- the reaction MoCp2Cl2* → Mo(cyclo[CCHCHCHCH])CpCl2* + H* on Mo(110) precovered with 24.0 B per nm², 1.75 nm² cell: r²SCAN+rVV10//rev-vdW-DF2 (remark: the same calculation in rev-vdW-DF2 missed its lab check on clean surfaces' barriers; the barrier may be too high, as the path starts above the reactants' lowest state; the search may have missed a lower arrangement of the layer; it binds differently on the clean surface; further bonds break past the saddle) ΔΔE_TS (covered − clean, each vs. gas phase) 2.31 eV
- reaction HCOOH* → HCO* + OH* on Ru(10-15) precovered with 1.8 (Cp) per nm², 1.69 nm² cell: RPBE//rev-vdW-DF2 (remark: the clean surface's cell may differ in width) ΔΔE_TS (covered − clean, each vs. gas phase) 0.24 eV
- decomposition of *Ir(CH2CHCH2)(CO)3 to *Ir(CH2CHCH2)(CO)2 and *CO on NH-modified Ir(111) (NH coverage 5.6 nm⁻²), 1.61 nm² cell: rev-vdW-DF2 (remark: this method missed its lab check on clean surfaces' barriers; the layer has a lower arrangement that the search missed; the layer rearranges into a higher form than its reference, and a lower one may exist; the search may have missed a lower arrangement of the layer; the clean surface's value is doubtful; it binds differently on the clean surface) ΔΔE_TS (covered − clean, each vs. gas phase) 1.02 eV
- Rh(hfac)(CO)2(ads) → Rh(hfac)(CO)(ads) + CO(ads) on Rh(211) bearing 10.1 H atoms per square nanometre, 1.78 nm² cell, hfac: hexafluoroacetylacetonate: optB88-vdW//rev-vdW-DF2 (remark: the same calculation in rev-vdW-DF2 missed its lab check on clean surfaces' barriers; it binds differently on the clean surface) ΔΔE_TS (covered − clean, each vs. gas phase) 1.02 eV
- adsorbed Si2Cl6 → adsorbed SiCl2SiCl3 + adsorbed Cl on Ni/Si-terminated NiSi(111) bearing 1.9 acac ligands per nm², 1.54 nm² cell, acac: acetylacetonate: optB88-vdW//rev-vdW-DF2 (remark: the same calculation in rev-vdW-DF2 missed its lab check on clean surfaces' barriers; the clean surface's cell may differ in width) ΔΔE_TS (covered − clean, each vs. gas phase) 0.25 eV